Calculated properties

When tetrakis(dimethylamido)hafnium adsorbed on a full inhibitor layer of 1-hexyne (bound by BuCCH → C6H9* + ½ H2; 5.4 per nm²) on W(110) (clean surface) (1.48 nm² cell, gas at 10 Pa) is calculated with transition-state theory on optB88-vdW//r2SCAN+rVV10 (remark: not checked against measurements; with estimated vibrations), the log10 of the equilibrium fractional coverage by the intact molecule, ignoring reactions (250 °C) is -7.9.
When As on the N site (AsN) in GaN (charge +1, spin 1/2, about C1 symmetry, nucleus: Ga with 3 N at 1.92 to 1.93 Å and 1 As at 2.29 Å, 2.29 Å from the atom with the most spin) is calculated with DD-PBE0 on HSE06 geometries (remark: the isotropic part lacks core polarization), the isotropic ⁶⁹Ga hyperfine coupling a is -45.3 MHz and the axial ⁶⁹Ga hyperfine coupling b (A∥ = a + 2b) is -1.69 MHz.
When a Si atom (in H9NSi3; bonded to 2 H and N, and to O of the surface) of reacted trisilylamine (rearranged) on clean MgO(100) (coverage 0.71 per nm²) is calculated with HSE06 ΔSCF on r2SCAN+rVV10 geometries (remark: its lab check passed, but had no case like this; other products may be lower), the core-level Si 2p3/2 binding energy (from the vacuum level of the adsorbate-free surface, calibrated to one measured line) is 105.68 eV.
When the reaction NH3* + Cl* → NH2* + HCl* on Si-terminated IrSi(011) (axes b < a < c) is calculated with harmonic transition-state theory on rev-vdW-DF2 (remark: this method missed its lab check on barriers), the log10 of the forward rate constant in s⁻¹ (200 °C, per site at unit coverages) is 0.5, the log10 of the forward rate constant in s⁻¹ (300 °C, per site at unit coverages) is 2.9, the log10 of the forward rate constant in s⁻¹ (400 °C, per site at unit coverages) is 4.6 and the log10 of the backward rate constant in s⁻¹ (300 °C, per site at unit coverages) is 12.4.
When the band of the bend of OH bonded to Ge (the lower in wavenumber of 2 such; one mode per cell) at the reacting site after the step O-H* + SiMe3(NMe2) → O-SiMe3* + HNMe2 on fully passivated Ge(100)-2×1 with one OH on each dimer atom along one side of the row and one H on each along the other (1.3 nm² cell) is calculated with DFT-PBEsol (remark: the product may have lower forms), the harmonic wavenumber is 877 cm-1.
We ran r2SCAN+rVV10 on Cl2 on the bare ruthenium (0001) surface (coverage 0.99 per nm², reacted: split into 2 × Cl (on Ru), 1 Cl-Cl bond opened) and found that its nonlocal dispersion term of the adsorption energy is -0.38 eV.
We ran r2SCAN+rVV10 on one CO2 molecule in non-crystalline SiC hydrogenated to 42 at.% H (cell formula Si40C44H60) (at one cell's bottleneck, in a ring of 9 Si and 9 C atoms, centred 1.19 Å from the nearest atom of the undisturbed glass, closest contact C to H 1.90 Å) (remark: the glass is a bond-switching model; for the intact gas, which may also react with the glass) and found that its length of the hop over the barrier is 7.0 Å, its largest net move of an atom of the glass in the hop over the barrier is 0.4 Å, its barrier of that single hop from its shallower side (at coarser settings) is 1.94 eV and its barrier of that single hop from its deeper side (at coarser settings) is 1.97 eV.
When Rh on Al's site in alpha-Al2O3 (R-3c) (net spin 2 μB at charge +2 and 1 μB at charge +1) is calculated with DFT-HSE06, the transition level above valence band (+2/+1) is 0.36 eV and the transition level below conduction band (+2/+1) is 7.76 eV.
We ran DFT-r2SCAN on an O atom (bonded to 2 In and 2 Ga; 3.54 Å from the defect) at interstitial H (charge -1; as a hydroxyl; nearest metals Ga at 2.4 Å, Zn at 2.5 Å, In at 2.6 Å, Zn at 2.7 Å and Ga at 3.1 Å) in amorphous In-Ga-Zn oxide (In:Ga:Zn = 2:1:1) (remark: such values missed their lab check; a learned potential made the glass; metals trap two of the electrons, and in HSE06 such forms are almost never as stable as charge +1; includes a lasting rearrangement of the glass) and found that its quadrupole coupling C_Q of ¹⁷O is 2.09 MHz and its field-gradient asymmetry η is 0.72.
When a (001)-oriented SrTiO3/BaTiO3 perovskite superlattice (1 and 1 cation planes in turn, stress-free) is calculated with DFT (LDA) (remark: not checked against measurements), the energy relative to 0.5 perovskite SrTiO3 + 0.5 perovskite BaTiO3 is 10.4 meV per formula unit.
When an In atom (bonded to 5 O; 2.23 Å from the defect) at an O vacancy (charge +2; the missing O was bonded to 2 In and 2 Zn; nearest metals In at 2.2 Å, Zn at 2.3 Å, Zn at 2.4 Å, In at 2.6 Å and Zn at 3.4 Å) in In-Zn-O in the amorphous phase (In:Zn at. ratio 1:2) is calculated with LAK on r2SCAN geometries (remark: such values missed their lab check, which had only other elements; a learned potential made the glass; includes a lasting rearrangement of the glass), the quadrupole coupling C_Q of ¹¹⁵In is -184 MHz.
We ran ωB97M-V//r2SCAN+rVV10 on HfCp2Cl2 adsorbed on amorphous SiO2 with 4.1 OH per nm² (coverage 0.69 per nm², intact) (remark: the same calculation in r2SCAN+rVV10 missed its lab check; one small patch, and a learned potential made the glass; the surface is metastable, as it has a lower form) and found that its adsorption energy (negative if bound) is -1.34 eV.
When the gas-phase dissociative electron attachment e⁻ + Se(NMe2)(OH) → Se(OH)⁻ + NMe2 is calculated with r2SCAN-D4//ωB97X-D3(BJ) (remark: not checked against measurements), the thermochemical threshold energy at 0 K is 0.39 eV.
When the mean line of the regular Ge atoms inside the amorphous GeO2 in a stack of Ge(111)–GeO2 interface is calculated with PBEsol on HSE06 geometries (remark: one small model of the interface), the standard deviation over atoms of the initial-state Ge 2p shift is 0.13 eV.
When an isolated As⁰–Ir⁰ atom pair (lowest electronic state found) is calculated with scalar-relativistic r2SCAN, the energy of the next electron configuration found above the lowest (1.2 Å apart) is 0.66 eV, the energy of the next electron configuration found above the lowest (1.8 Å apart) is 0.96 eV and the energy of the next electron configuration found above the lowest (2 Å apart) is 0.40 eV.
We ran ωB97M-V//ωB97X-D3(BJ) on gaseous GaCl(NEt2) (name: chloro(diethylamido)gallium) and found that its Ga 4s share of the orbital emptied by vertical ionization is 35 %, its Ga 4p share of the orbital emptied by vertical ionization is 25 %, its Cl 3p share of the orbital emptied by vertical ionization is 16 %, its N 2p share of the orbital emptied by vertical ionization is 9 %, its share of the orbital emptied by vertical ionization that lies outside the free atoms' occupied shells is 6 % and its root-mean-square radius of the orbital emptied by vertical ionization is 1.9 Å.
We ran HSE06 on r2SCAN+rVV10 geometries on non-polar orthorhombic (Pbcn) HfO2 with Y on 6.25% of the cation sites, Ti on 3.12% of the cation sites and compensating vacancies on 1.56% of the O sites (stress-free, one quasi-random Hf29Y2TiO63 cell) (remark: not checked against measurements) and found that its highest filled level relative to the polar Pca21 phase's (aligned at the anions) is -0.36 eV and its lowest empty level relative to the polar Pca21 phase's (aligned at the anions) is 0.35 eV.
We ran DFT-r2SCAN on C on O's site next to interstitial H in HfZrO4 (Pc) (polar orthorhombic phase, Hf and Zr in alternate (001) planes, charge -3, at a 4-fold site of O, C1 symmetry) (remark: the structure may be metastable in r2SCAN) and found that its bond length H-Zr (at the defect) is 1.967 Å, its mean distance from C to 2 Zr neighbours (for the defect's C) is 2.107 Å and its net spin moment is 0 μB.
We ran r2SCAN with spin–orbit coupling on PbNiLu (P-62m) (r2SCAN structure) and found that its mean Fermi velocity is 4.72 ×10⁵ m/s.
When the reaction NiCl2(NH3)(g) → NiCl2(g) + NH3(g) is calculated with r2SCAN-D4//ωB97X-D3(BJ) (remark: not checked against measurements), the bond dissociation energy at 0 K is 1.18 eV.
When a Ga atom (bonded to 4 O at 1.78 to 1.89 Å) in amorphous InGaZnO4 of low density (4.75 g/cm³) (defect-free, quenched sample 6) is calculated with HSE06 on r2SCAN geometries (remark: such values missed their lab check; a learned potential made the glass), the quadrupole coupling C_Q of ⁷¹Ga is -19.5 MHz.
We ran PBEsol + Boltzmann transport with a constant mean free path on Pd2MgCa2 (Immm) (r2SCAN structure, axes a < b < c) (remark: the same calculation in r2SCAN missed its lab check; the mean Hall coefficient's sign depends on the scattering that is assumed) and found that its apparent carrier density from the size of the mean Hall coefficient at 295 K is 6.92 ×10²² cm⁻³ and its Hall mobility at 295 K per nm of mean free path is 0.620 cm²/(V s).
When an interstitial F atom (F_{i}) in cubic Dy2O3 is calculated with DD-RSH-CAM, the distance from the F atom to its nearest neighbour, O (charge +1) is 1.42 Å, the distance from the F atom to its nearest neighbour, Dy (charge 0) is 2.33 Å and the distance from the F atom to its nearest neighbour, Dy (charge -1) is 2.33 Å.
We ran HSE06 on r2SCAN+rVV10 geometries on the tetragonal polymorph of ZrO2 (P42/nmc) with 12.5% of its cation sites taken by Sc and 12.5% by Nb (stress-free, one quasi-random Zr24Sc4Nb4O64 cell) (remark: not checked against measurements) and found that its computed band gap (counting any defect levels) is 4.87 eV.
We ran r2SCAN+rVV10 on the polar Pca2₁ phase of ZrO2 with 6.25 cat.% Ge (clamped to the polar phase's (001) plane at -1% biaxial strain, in its own lowest orientation, one quasi-random Zr30Ge2O64 cell) and found that its effective coordination number of Ge is 5.7, its mean bond length of Ge is 1.920 Å, its effective coordination number of Zr is 6.6, its mean bond length of Zr is 2.131 Å, its effective coordination number of O is 3.2 and its mean bond length of O is 2.112 Å.
We ran transition-state theory on r2SCAN-D4//PBE0-D3(BJ) on the gas-phase reaction Mg(OiPr)2 → Mg(OH)(OiPr) + propene (remark: not checked against measurements) and found that its log10 of the high-pressure rate constant in s⁻¹ (200 °C) is -14.4, its log10 of the high-pressure rate constant in s⁻¹ (300 °C) is -9.5 and its log10 of the high-pressure rate constant in s⁻¹ (400 °C) is -6.1.
We ran RPBE//rev-vdW-DF2 on CoCp adsorbed on Co/Si-terminated CoSi(100) (remark: the same calculation in rev-vdW-DF2 missed its lab check) and found that its formation energy (against Co(s), CH4(g) and H2(g)) is 5.71 eV.
We ran r2SCAN+rVV10 on the reaction OH* + BuPO3H2 → O2P(OH)Bu* + H2O (BuPO3H2 = butylphosphonic acid) on amorphous HfO2 with 6.7 OH/nm² (1.19 nm² cell) (remark: this method missed its lab check on barriers; a higher saddle may lie on the way; a lower path may exist; one patch of a glass that a learned potential made) and found that its activation barrier (from the adsorbed state) is 0.11 eV, its transition-state energy (relative to the separated reactants) is -2.09 eV and its largest barrier from a minimum on the path itself is 0.23 eV.
We ran scalar-relativistic r2SCAN on an isolated pair of neutral Na and Rb atoms (lowest electronic state found, spin-unrestricted) (remark: spin-contaminated, so the true ground state's may differ) and found that its net number of unpaired spins (0.3 Å apart) is 0.00, its net number of unpaired spins (0.35 Å apart) is 0.00, its net number of unpaired spins (0.4 Å apart) is 0.00, its net number of unpaired spins (0.45 Å apart) is 0.00, its net number of unpaired spins (0.5 Å apart) is 0.00 and its net number of unpaired spins (0.6 Å apart) is 0.00.
When an MFM capacitor at V = 0 (film: Pca21 Hf0.5Zr0.5O2 (001), both electrodes: TiN (111) with Ti termination) (8 cation planes thick, ordered alloy, rock-salt TiN strained to fit the film, abrupt single-domain model, polarization counted from cubic fluorite, polarized from bottom to top, with one O moved from the film's outermost layer into the electrode at the bottom interface, one per 79 Å², neutral cell) is calculated with r2SCAN+rVV10 (remark: not checked against measurements; an electrode reconstructed; the vacancy moved or changed its form; the defect is spread over several sites; the film became distorted at an interface), the distance from the emptied site to the nearest Zr (after relaxation) is 2.36 Å, the distance from the emptied site to the nearest Ti (after relaxation) is 2.06 Å, the distance from the emptied site to the nearest O (after relaxation) is 2.71 Å, the distance from the emptied site to the nearest N (after relaxation) is 0.08 Å, the distance from the emptied site to the nearest Hf (after relaxation) is 2.13 Å and the distance from the moved O to the nearest Ti (after relaxation) is 2.11 Å.
We ran CCSD(T)//ωB97X-D3(BJ) on the formation of the Ge(OH)3⁺/Cl⁻ ion pair in electron collisions with free GeCl(OH)3 molecules (remark: not checked against measurements) and found that its thermochemical threshold energy at 0 K is 8.28 eV.
We ran ωB97M-V//ωB97X-D3(BJ) on the gas-phase dissociation GeBrI2⁻ → GeBrI⁻ + I (remark: not checked against measurements) and found that its dissociation energy at 0 K is 2.93 eV.